Simulation summary

With DFT (r2SCAN), we obtain for the (110) surface plane of tetragonal MnPdHg (No. 107) a specific surface energy of 1.0 J/m².
With DFT (r2SCAN), we obtain for interstitial H in Ca3La3RuPd5Sn3 (Amm2) a binding energy (BE) of one additional H atom of 0.42 eV, a relaxation volume of one H interstitial of 8.7 Å^3 and a change in the cell's net magnetic moment due to a single hydrogen interstitial of 0.00 μ_B.